Computed values

hexagonal ordered Mg₀.₇₅Cd₀.₂₅B₂ (P6/mmm, #191) was studied in r²SCAN+D4 (remark: doubtful: it includes the strain energy of another functional's geometry), where its energy of mixing from MgB2 and CdB2 in the P6/mmm structure equals 12.53 meV/atom.